First-principles data

| Crystal | Symmetry | Functional | Result |
|---|---|---|---|
| NaCa2YCl8 | P2/m | r2SCAN+rVV10 | nearest-neighbour bond length d(Y–Cl) 2.63 Å; nearest-neighbour bond length d(Ca–Cl) 2.67 Å; nearest-neighbour bond length d(Na–Cl) 2.70 Å |
| Y3Mg3PdAu2 | P-62m | r2SCAN | nearest-neighbour bond length d(Mg–Pd) 2.73 Å; nearest-neighbour bond length d(Mg–Au) 2.93 Å; nearest-neighbour bond length d(Y–Au) 3.06 Å |